Computed values

Compound & System & Functional & Result \\
\hline
F–Sb pair (neutral atoms, isolated) & lowest electronic state identified & scalar-relativistic r2SCAN & highest occupied orbital energy (0.5 Å apart) -3.00 eV; highest occupied orbital energy (0.6 Å apart) -4.24 eV; highest occupied orbital energy (0.7 Å apart) -4.64 eV; highest occupied orbital energy (0.8 Å apart) -4.57 eV; highest occupied orbital energy (0.9 Å apart) -3.89 eV; highest occupied orbital energy (1 Å apart) -4.71 eV \\
Ga–Hg pair (neutral atoms, isolated) & lowest electronic state identified & scalar-relativistic r2SCAN & highest occupied orbital energy (0.8 Å apart) -5.15 eV; highest occupied orbital energy (0.9 Å apart) -5.34 eV; highest occupied orbital energy (1 Å apart) -4.84 eV; highest occupied orbital energy (1.1 Å apart) -5.35 eV; highest occupied orbital energy (1.2 Å apart) -5.08 eV; highest occupied orbital energy (1.3 Å apart) -4.74 eV \\
Fe–Lu pair (neutral atoms, isolated) & lowest electronic state identified & scalar-relativistic r2SCAN & highest occupied orbital energy (0.7 Å apart) -2.57 eV; highest occupied orbital energy (0.8 Å apart) -2.69 eV; highest occupied orbital energy (0.9 Å apart) -2.82 eV; highest occupied orbital energy (1 Å apart) -2.87 eV; highest occupied orbital energy (1.1 Å apart) -2.92 eV; highest occupied orbital energy (1.2 Å apart) -3.02 eV \\
Co–Pt pair (neutral atoms, isolated) & lowest electronic state identified & scalar-relativistic r2SCAN & highest occupied orbital energy (0.8 Å apart) -4.65 eV; highest occupied orbital energy (0.9 Å apart) -4.69 eV; highest occupied orbital energy (1 Å apart) -4.71 eV; highest occupied orbital energy (1.1 Å apart) -4.61 eV; highest occupied orbital energy (1.2 Å apart) -4.44 eV; highest occupied orbital energy (1.3 Å apart) -4.36 eV \\
F–Ne pair (neutral atoms, isolated) & lowest electronic state identified & scalar-relativistic r2SCAN & highest occupied orbital energy (0.7 Å apart) -2.72 eV; highest occupied orbital energy (0.8 Å apart) -2.66 eV; highest occupied orbital energy (0.9 Å apart) -2.61 eV; highest occupied orbital energy (1 Å apart) -2.45 eV; highest occupied orbital energy (1.1 Å apart) -2.02 eV; highest occupied orbital energy (1.2 Å apart) -4.04 eV \\
an isolated pair of neutral Be and Cu atoms & lowest electronic state found & scalar-relativistic r2SCAN & highest occupied orbital energy (0.1 Å apart) -5.79 eV; highest occupied orbital energy (0.125 Å apart) -5.73 eV; highest occupied orbital energy (0.15 Å apart) -5.64 eV; highest occupied orbital energy (0.2 Å apart) -5.42 eV; highest occupied orbital energy (0.25 Å apart) -5.27 eV; highest occupied orbital energy (0.3 Å apart) -5.20 eV \\
Sr–Sn pair (neutral atoms, isolated) & lowest electronic state identified & scalar-relativistic r2SCAN & highest occupied orbital energy (0.3 Å apart) -3.55 eV; highest occupied orbital energy (0.35 Å apart) -3.81 eV; highest occupied orbital energy (0.4 Å apart) -3.66 eV; highest occupied orbital energy (0.45 Å apart) -3.61 eV; highest occupied orbital energy (0.5 Å apart) -3.66 eV; highest occupied orbital energy (0.6 Å apart) -4.21 eV \\
V–Ba pair (neutral atoms, isolated) & lowest electronic state identified & scalar-relativistic r2SCAN & highest occupied orbital energy (0.3 Å apart) -4.44 eV; highest occupied orbital energy (0.35 Å apart) -5.72 eV; highest occupied orbital energy (0.4 Å apart) -4.88 eV; highest occupied orbital energy (0.45 Å apart) -4.32 eV; highest occupied orbital energy (0.5 Å apart) -4.38 eV; highest occupied orbital energy (0.6 Å apart) -4.39 eV \\
an isolated pair of neutral I and W atoms & lowest electronic state found & scalar-relativistic r2SCAN & highest occupied orbital energy (0.9 Å apart) -3.54 eV; highest occupied orbital energy (1 Å apart) -3.77 eV; highest occupied orbital energy (1.1 Å apart) -3.74 eV; highest occupied orbital energy (1.2 Å apart) -3.70 eV; highest occupied orbital energy (1.3 Å apart) -3.96 eV; highest occupied orbital energy (1.4 Å apart) -3.88 eV \\
an isolated pair of neutral Sc and Nb atoms & lowest electronic state found & scalar-relativistic r2SCAN & highest occupied orbital energy (0.25 Å apart) -4.83 eV; highest occupied orbital energy (0.3 Å apart) -5.59 eV; highest occupied orbital energy (0.35 Å apart) -4.83 eV; highest occupied orbital energy (0.4 Å apart) -4.09 eV; highest occupied orbital energy (0.45 Å apart) -4.91 eV; highest occupied orbital energy (0.5 Å apart) -5.11 eV \\
Nb–Hf pair (neutral atoms, isolated) & lowest electronic state identified & scalar-relativistic r2SCAN & highest occupied orbital energy (0.8 Å apart) -5.47 eV; highest occupied orbital energy (0.9 Å apart) -4.91 eV; highest occupied orbital energy (1 Å apart) -4.42 eV; highest occupied orbital energy (1.1 Å apart) -4.19 eV; highest occupied orbital energy (1.2 Å apart) -4.10 eV; highest occupied orbital energy (1.3 Å apart) -4.02 eV \\
Sr–Pd pair (neutral atoms, isolated) & lowest electronic state identified & scalar-relativistic r2SCAN & highest occupied orbital energy (0.3 Å apart) -3.20 eV; highest occupied orbital energy (0.35 Å apart) -2.86 eV; highest occupied orbital energy (0.4 Å apart) -1.36 eV; highest occupied orbital energy (0.45 Å apart) -2.78 eV; highest occupied orbital energy (0.5 Å apart) -3.41 eV; highest occupied orbital energy (0.6 Å apart) -2.52 eV \\
an isolated pair of neutral C and Ba atoms & lowest electronic state found & scalar-relativistic r2SCAN & highest occupied orbital energy (1 Å apart) -5.08 eV; highest occupied orbital energy (1.1 Å apart) -5.13 eV; highest occupied orbital energy (1.2 Å apart) -5.03 eV; highest occupied orbital energy (1.3 Å apart) -4.76 eV; highest occupied orbital energy (1.4 Å apart) -4.43 eV; highest occupied orbital energy (1.5 Å apart) -4.11 eV \\
Sr–Ta pair (neutral atoms, isolated) & lowest electronic state identified & scalar-relativistic r2SCAN & highest occupied orbital energy (0.35 Å apart) -3.02 eV; highest occupied orbital energy (0.4 Å apart) -4.00 eV; highest occupied orbital energy (0.45 Å apart) -4.80 eV; highest occupied orbital energy (0.5 Å apart) -5.04 eV; highest occupied orbital energy (0.6 Å apart) -5.04 eV; highest occupied orbital energy (0.7 Å apart) -4.83 eV \\
Ba–Hf pair (neutral atoms, isolated) & lowest electronic state identified & scalar-relativistic r2SCAN & highest occupied orbital energy (0.4 Å apart) -5.00 eV; highest occupied orbital energy (0.45 Å apart) -3.20 eV; highest occupied orbital energy (0.5 Å apart) -4.83 eV; highest occupied orbital energy (0.6 Å apart) -4.38 eV; highest occupied orbital energy (0.7 Å apart) -2.34 eV; highest occupied orbital energy (0.8 Å apart) -3.71 eV \\
an isolated pair of neutral Ca and Cu atoms & lowest electronic state found & scalar-relativistic r2SCAN & highest occupied orbital energy (0.5 Å apart) -4.16 eV; highest occupied orbital energy (0.6 Å apart) -3.04 eV; highest occupied orbital energy (0.7 Å apart) -2.68 eV; highest occupied orbital energy (0.8 Å apart) -2.66 eV; highest occupied orbital energy (0.9 Å apart) -2.71 eV; highest occupied orbital energy (1 Å apart) -2.75 eV \\
Y–I pair (neutral atoms, isolated) & lowest electronic state identified & scalar-relativistic r2SCAN & highest occupied orbital energy (2.4 Å apart) -3.87 eV \\
Kr–Ag pair (neutral atoms, isolated) & lowest electronic state identified & scalar-relativistic r2SCAN & highest occupied orbital energy (1.3 Å apart) -3.42 eV; highest occupied orbital energy (1.4 Å apart) -3.50 eV; highest occupied orbital energy (1.5 Å apart) -3.56 eV; highest occupied orbital energy (1.6 Å apart) -3.60 eV; highest occupied orbital energy (1.8 Å apart) -3.68 eV; highest occupied orbital energy (2 Å apart) -3.79 eV \\
Tc–I pair (neutral atoms, isolated) & lowest electronic state identified & scalar-relativistic r2SCAN & highest occupied orbital energy (0.35 Å apart) -5.17 eV; highest occupied orbital energy (0.4 Å apart) -3.54 eV; highest occupied orbital energy (0.45 Å apart) -4.80 eV; highest occupied orbital energy (0.5 Å apart) -3.66 eV; highest occupied orbital energy (0.6 Å apart) -3.82 eV; highest occupied orbital energy (0.7 Å apart) -2.74 eV \\
an isolated pair of neutral Ti and Zn atoms & lowest electronic state found & scalar-relativistic r2SCAN & highest occupied orbital energy (0.5 Å apart) -3.92 eV; highest occupied orbital energy (0.6 Å apart) -3.22 eV; highest occupied orbital energy (0.7 Å apart) -4.17 eV; highest occupied orbital energy (0.8 Å apart) -4.17 eV; highest occupied orbital energy (0.9 Å apart) -4.16 eV; highest occupied orbital energy (1 Å apart) -4.12 eV \\
Xe–Au pair (neutral atoms, isolated) & lowest electronic state identified & scalar-relativistic r2SCAN & highest occupied orbital energy (0.9 Å apart) -2.64 eV; highest occupied orbital energy (1 Å apart) -2.49 eV; highest occupied orbital energy (1.1 Å apart) -2.66 eV; highest occupied orbital energy (1.2 Å apart) -2.94 eV; highest occupied orbital energy (1.3 Å apart) -3.21 eV; highest occupied orbital energy (1.4 Å apart) -3.44 eV \\
B–La pair (neutral atoms, isolated) & lowest electronic state identified & scalar-relativistic r2SCAN & highest occupied orbital energy (1 Å apart) -4.04 eV; highest occupied orbital energy (1.1 Å apart) -4.07 eV; highest occupied orbital energy (1.2 Å apart) -4.04 eV; highest occupied orbital energy (1.3 Å apart) -4.04 eV; highest occupied orbital energy (1.4 Å apart) -4.11 eV; highest occupied orbital energy (1.5 Å apart) -4.26 eV \\
Na–Se pair (neutral atoms, isolated) & lowest electronic state identified & scalar-relativistic r2SCAN & highest occupied orbital energy (0.5 Å apart) -4.95 eV; highest occupied orbital energy (0.6 Å apart) -5.35 eV; highest occupied orbital energy (0.7 Å apart) -4.91 eV; highest occupied orbital energy (0.8 Å apart) -4.81 eV; highest occupied orbital energy (0.9 Å apart) -4.72 eV; highest occupied orbital energy (1 Å apart) -4.61 eV \\
Mn–Hg pair (neutral atoms, isolated) & lowest electronic state identified & scalar-relativistic r2SCAN & highest occupied orbital energy (2.2 Å apart) -3.76 eV; highest occupied orbital energy (2.4 Å apart) -3.88 eV; highest occupied orbital energy (2.6 Å apart) -4.01 eV; highest occupied orbital energy (2.8 Å apart) -4.13 eV \\